First-principles data

Formula & Space group & System & Functional & Remark & Result & measured \\
\hline
InGaF6 (indium gallium fluoride) & R-3 & - & r2SCAN meta-GGA & doubtful & hole mass (harmonic mean over directions) 3.190 m_e & - \\
MgTa2C (magnesium tantalum carbide) & R-3m & - & DFT (PBEsol) & without LO-TO splitting & highest zone-center phonon 685 cm-1 & - \\
Ti2GeC & R-3m & - & HSE06 hybrid DFT & - & volume 13.2 Å³/atom & - \\
Fr2CuAgSO3 & Cm & - & HSE06 hybrid DFT & - & mean distance from O to its 2 nearest neighbours 1.922 Å; mean distance from S to its 2 nearest neighbours 2.219 Å & - \\
Au-Cu compound AuCu5 & P-62m & - & DFT (PBEsol) & - & density of states within about 0.2 eV of the Fermi level 0.325 states/eV per atom; Drude plasma energy (mean over directions) 7.978 eV; Drude plasma energy (in the basal plane) 7.983 eV; Drude plasma energy (along c) 7.970 eV; resistivity times mean free path, ρλ (mean over directions) 7.642 10⁻¹⁶ Ω m²; resistivity times mean free path, ρλ (in the basal plane) 7.433 10⁻¹⁶ Ω m² & - \\
Hf5AlC2 & P-6m2 & - & DFT (PBEsol) & doubtful & electron-phonon coupling constant λ 0.611 & - \\
Al2PAsO8 & Cmmm & +1.2% shear strain between [001] and [100] & DFT (PBEsol) & without LO-TO splitting & highest zone-center phonon 864 cm-1 & - \\
YCu2Si (yttrium copper silicide) & P63/mmc & - & r2SCAN meta-GGA & - & density 6.132 g/cm³; mean distance to the nearest neighbour 2.540 Å; lattice constant a 4.057 Å; lattice constant c 9.274 Å; mean distance from the Y site to its 14 nearest neighbours 3.074 Å & - \\
8H-carborundum & P63mc & at a pressure of 5 GPa & PET-OMat-S (machine-learned potential) & - & mean lattice thermal conductivity at 300 K 365.1 W/(m K); lattice thermal conductivity across the c axis at 300 K 416.6 W/(m K); lattice thermal conductivity along the c axis at 300 K 262.2 W/(m K); mean lattice thermal conductivity at 300 K with a single isotope of each element 413.6 W/(m K) & SiC (6H, P63mc) at ambient pressure: thermal conductivity 490 W/(m K) (single crystal, in the basal plane, 300 K, high purity), thermal conductivity 273 W/(m K) (single crystal, along c, 300 K, semi-insulating); SiC (phase not stated) at ambient pressure: thermal conductivity 490 W/(m K) (substrate) \\
InAl3As4 (indium aluminum arsenide) & Pmm2 & - & DFT (PBEsol) & without LO-TO splitting & highest zone-center phonon 369 cm-1 & - \\
Cr-Mo-Mn compound Cr2MoMn & R-3m & - & MACE-MPA-0 (machine-learned potential) & - & bulk modulus 222 GPa & - \\
Mg-Au-Cu compound Mg2AuCu3 & R-3m & - & DFT-LDA & - & density of states within about 0.2 eV of the Fermi level 0.426 states/eV per atom & - \\